Calculated properties

Crystal & Space group & Theory & Effective density of states at the valence band edge at 300 K [per cm³] & Energy separation to the next valence band of the same spin [eV] & Absolute VBM↑–VBM↓ separation [eV] \\
\hline
Ca2UMoO6 & #146 & r2SCAN+U & 5.3e+20 & 0.03 & 1.85 \\